Simulation summary

Crystal & Symmetry & System & measured & Functional & Remark & Result \\
\hline
Ta$_{6}$C$_{5}$ & C2/m & (001) biaxial strain, ε = -2% & - & GGA-PBEsol & - & wavenumber of the lowest-lying optical phonon at the Brillouin zone centre (negative if imaginary) 131.9 1/cm \\
B2 TiCo & Pm-3m & +6.75% shear strain between [001] and [110] & - & DFT-LDA & doubtful & strain-induced change in total energy 10.67 meV per atom; τ$_{shear}$ 4.210 GPa \\
ZnHfN$_{2}$ & I4$_{1}$/amd & - & - & DFT-LDA & - & K$_{0}$ 230 GPa \\
TiS2 & Pca21 & - & TiS2 (P-3m1): band gap = 0.2 eV (approximate, degenerate semiconductor) & r²SCAN & - & calculated energy gap 0.54 eV \\
BaSrAl$_{4}$S$_{4}$Se$_{4}$ & C222 & under 4 GPa pressure & - & r²SCAN & - & wavenumber of the lowest-lying optical phonon at the Brillouin zone centre (negative if imaginary) 31.26 1/cm; ⟨ε$_{∞}$⟩ 4.765; static refractive index n(0) averaged over directions 2.183 \\
Pd$_{2}$RhAl & P4/mmm & - & - & HSE & - & wavenumber of the lowest-lying optical phonon at the Brillouin zone centre (negative if imaginary) 127.8 1/cm \\
ilmenite-type MgSnO$_{3}$ & R-3 & - & - & GGA-PBEsol & - & second-order elastic constant C$_{44}$ 72.21 GPa; highest Γ-point phonon frequency of the simulation cell 615.5 1/cm; Voigt-Reuss-Hill Poisson ratio ν$_{VRH}$ 0.280; isotropic aggregate V$_{P}$ 6.782 km/s; polycrystalline transverse sound velocity 3.751 km/s; Debye characteristic temperature from elastic data 553.7 K \\
CsAgPo & P4/nmm & - & - & HSE & without LO-TO splitting & ω$_{max}$(Γ) 85 1/cm \\